First-principles data

Compound & Symmetry & System & Functional & Magnetization M [μ_B/atom] \\
\hline
Ti3RuAg4 & P4/mmm & on the lattice of Ti3RuPd4 & DFT (PBEsol) & 0.1 \\